Calculated properties

Formula; Space group; Case; Method; Remark; Defect formation energy [eV]
Mg2RhAu; P4/mmm, No. 123; neutral Rh vacancy defect (VRh), 32-atom cell, from the pure elements; HSE06 hybrid DFT; doubtful: it includes the strain energy of another functional's geometry; 1.85